DFT results

Task: estimate the optPBE-vdW result for a (10-10) slab of Sc-Ag-In-Ga compound Sc4AgIn2Ga (space group R-3m) (slab thickness = 7.0 Å) (remark: doubtful: it includes the strain energy of another functional's geometry).
Answer: γ_surf 1.23 J/m²

Task: estimate the SevenNet-0 (machine-learned potential) result for the (100) surface of ScNiSi3 (space group Cmmm) (3.8 Å film).
Answer: γ_surf 1.14 J/m²

Task: estimate the r2SCAN result for a (110) slab of Mn-Fe-Sn compound Mn2FeSn (space group F-43m) (slab thickness = 8.4 Å).
Answer: γ_surf 0.82 J/m²

Q: What does LDA give for a (10-10) slab of silver gold selenide (Ag3AuSe2) (space group R32) (slab thickness = 6.3 Å) (remark: doubtful: it includes the strain energy of another functional's geometry)?
A: The γ_surf is 0.42 J/m².